{"compound": "diamond cubic silicon", "system": "C on a lattice site complexed with a Co interstitial, charge 0, spin 1/2, about C2v symmetry, nucleus: Si with 1 C at 1.99 Å, 1 Co at 2.37 Å and 3 Si at 2.44 to 2.46 Å, 2.37 Å from the atom with the most spin, mean of 2 alike", "method": "HSE06", "remark": "the isotropic part lacks core polarization", "weakest principal silicon-29 hyperfine coupling [MHz]": 5.31, "middle principal silicon-29 HFC value by magnitude [MHz]": -6.14, "largest-magnitude principal value of the ²⁹Si hyperfine tensor [MHz]": 10.8}
{"compound": "4H-SiC", "space_group": "P63mc", "system": "F on C's site next to N on C's site, 4H polytype, charge +1, spin 1/2, on the hexagonal site of C and the quasi-cubic site of C, about C1 symmetry, nucleus: Si with 3 C at 1.87 to 1.99 Å, 3.11 Å from the atom with the most spin", "method": "HSE06", "remark": "this charge is never the stable one; rough, as it's sensitive to the k-mesh; the isotropic part lacks core polarization", "weakest principal silicon-29 hyperfine coupling [MHz]": 34.3, "middle principal silicon-29 HFC value by magnitude [MHz]": 44.3, "largest-magnitude principal value of the ²⁹Si hyperfine tensor [MHz]": 53.2}